{"formula": "non-crystalline In–Ga–Zn oxide with [In]:[Ga]:[Zn] = 2:2:1", "case": "O atom (bonded to 2 Ga and 1 Zn at 1.80 to 2.01 Å), quenched structure 4, no defects", "xc": "r2SCAN", "remark": "such values missed their lab check; a learned potential made the glass; the sign means little, as η is near 1", "quadrupole coupling C_Q of ¹⁷O [MHz]": 3.63, "field-gradient asymmetry η": 0.96}
{"formula": "non-crystalline In–Ga–Zn oxide with [In]:[Ga]:[Zn] = 5:1:6", "case": "O atom (bonded to 4 In at 2.15 to 2.23 Å), quenched structure 2, no defects", "xc": "r2SCAN with semicore states", "remark": "such values missed their lab check; a learned potential made the glass; the sign means little, as η is near 1", "quadrupole coupling C_Q of ¹⁷O [MHz]": 1.35}
{"formula": "amorphous-phase InGaZnO4", "case": "O atom (bonded to 1 In, 1 Ga and 2 Zn; 3.43 Å from the defect) at interstitial H (charge +1; as a hydroxyl; nearest metals Zn at 2.4 Å, Zn at 2.5 Å, Zn at 2.6 Å, In at 2.7 Å and Zn at 2.9 Å)", "xc": "LAK on r2SCAN geometries", "remark": "such values missed their lab check; a learned potential made the glass; includes a lasting rearrangement of the glass", "quadrupole coupling C_Q of ¹⁷O [MHz]": 3.42}
{"formula": "non-crystalline In–Ga–Zn oxide with [In]:[Ga]:[Zn] = 3:1:2", "case": "O atom (bonded to 1 In and 2 Zn; 3.07 Å from the defect) at an O vacancy holding two H (charge +2; as one H on metal and a hydroxyl; the missing O was bonded to 4 In; nearest metals In at 2.0 Å, In at 2.2 Å, In at 2.3 Å, In at 2.5 Å and Ga at 3.5 Å)", "xc": "r2SCAN", "remark": "such values missed their lab check; a learned potential made the glass; includes a lasting rearrangement of the glass", "quadrupole coupling C_Q of ¹⁷O [MHz]": 4.50, "field-gradient asymmetry η": 0.65}
{"formula": "non-crystalline In–Ga–Zn oxide with [In]:[Ga]:[Zn] = 1:1:2", "case": "O atom (bonded to 2 In and 1 Zn; 3.07 Å from the defect) at an O vacancy holding one H (charge +1; as H on metal; the missing O was bonded to 1 Ga and 2 Zn; nearest metals Zn at 1.7 Å, Zn at 1.8 Å, Ga at 2.6 Å, Zn at 3.1 Å and Ga at 3.2 Å)", "xc": "HSE06 on r2SCAN geometries", "remark": "such values missed their lab check; a learned potential made the glass", "quadrupole coupling C_Q of ¹⁷O [MHz]": 3.63}
{"formula": "non-crystalline In–Ga–Zn oxide with [In]:[Ga]:[Zn] = 1:3:6", "case": "O atom (bonded to 1 In, 1 Ga and 1 Zn; 3.29 Å from the defect) at an O vacancy (charge 0; the missing O was bonded to 1 In, 2 Ga and 1 Zn; nearest metals Ga at 1.7 Å, Ga at 1.7 Å, Zn at 1.8 Å, In at 2.7 Å and Ga at 3.2 Å)", "xc": "LAK on r2SCAN geometries", "remark": "such values missed their lab check; a learned potential made the glass", "quadrupole coupling C_Q of ¹⁷O [MHz]": 5.53}
{"formula": "amorphous In-Zn oxide (In:Zn = 1:1)", "case": "O atom (bonded to 3 In and 1 Zn; 1.57 Å from the defect) at interstitial H (charge +1; as a hydroxyl; nearest metals Zn at 2.4 Å, Zn at 2.6 Å, In at 2.6 Å, In at 2.8 Å and In at 3.0 Å)", "xc": "HSE06 on r2SCAN geometries", "remark": "such values missed their lab check; a learned potential made the glass", "quadrupole coupling C_Q of ¹⁷O [MHz]": 2.53}
{"formula": "non-crystalline In–Ga–Zn oxide with [In]:[Ga]:[Zn] = 2:1:2", "case": "O atom (bonded to 2 In, 1 Ga and 1 Zn; 3.92 Å from the defect) at interstitial H (charge -1; as a hydroxyl; nearest metals Zn at 2.3 Å, In at 2.5 Å, Zn at 2.5 Å, In at 2.6 Å and Ga at 2.7 Å)", "xc": "r2SCAN", "remark": "such values missed their lab check; a learned potential made the glass; it may ionize in a larger cell; metals trap two of the electrons, and in HSE06 such forms are almost never as stable as charge +1; includes a lasting rearrangement of the glass", "quadrupole coupling C_Q of ¹⁷O [MHz]": -1.54, "field-gradient asymmetry η": 0.82}